| formula | space group | system | functional | result |
|---|---|---|---|---|
| orthorhombic zinc germanium nitride | - | temperature: 300 | Boltzmann equation in r2SCAN | mean lattice thermal conductivity at 300 K by the Boltzmann equation in r2SCAN 63.74 W/(m K); lattice thermal conductivity in r2SCAN at 300 K in the worst direction 61.7 W/(m K); ratio of the best direction's lattice thermal conductivity to the worst's at 300 K by the Boltzmann equation in r2SCAN 1.08; mean width of the phonons, as a share of their frequency, at 300 K by the Boltzmann equation in r2SCAN 0.72 %; share of the lattice thermal conductivity that is tunnelling between modes at 300 K by the Boltzmann equation in r2SCAN 0.32 % |
| tetragonal Ba3Ag2Si2Te8 | No. 122 | temperature: 300 | Boltzmann equation in r2SCAN+rVV10 | mean lattice thermal conductivity at 300 K by the Boltzmann equation in r2SCAN 0.36 W/(m K); lattice thermal conductivity in its worst direction at 300 K by the Boltzmann equation in r2SCAN 0.36 W/(m K); ratio of the best direction's lattice thermal conductivity to the worst's at 300 K by the Boltzmann equation in r2SCAN 1.01; mean width of the phonons, as a share of their frequency, in r2SCAN with dispersion forces at 300 K 7.6 %; share of the lattice thermal conductivity that is tunnelling between modes in r2SCAN with dispersion forces at 300 K 53 % |
| HgBe4Te5 | I-4m2 | temperature: 300 | Boltzmann equation in r2SCAN+rVV10 | mean lattice thermal conductivity at 300 K by the Boltzmann equation in r2SCAN 4.32 W/(m K); lattice thermal conductivity in r2SCAN with dispersion forces at 300 K in the worst direction 1.55 W/(m K); ratio of the lattice thermal conductivity in r2SCAN with dispersion forces at 300 K in the best direction to that in the worst 3.7; mean width of the phonons, as a share of their frequency, in r2SCAN with dispersion forces at 300 K 1.6 %; share of the lattice thermal conductivity that is tunnelling between modes at 300 K by the Boltzmann equation in r2SCAN 2.70 % |
| MgZn3O4 | P63mc | temperature: 300 | Boltzmann equation in r2SCAN | mean lattice thermal conductivity at 300 K by the Boltzmann equation in r2SCAN 29.42 W/(m K); lattice thermal conductivity in r2SCAN at 300 K in the worst direction 28.0 W/(m K); ratio of the best direction's lattice thermal conductivity to the worst's at 300 K by the Boltzmann equation in r2SCAN 1.15; mean width of the phonons, as a share of their frequency, at 300 K by the Boltzmann equation in r2SCAN 1.02 %; share of the lattice thermal conductivity that is tunnelling between modes at 300 K by the Boltzmann equation in r2SCAN 2.02 % |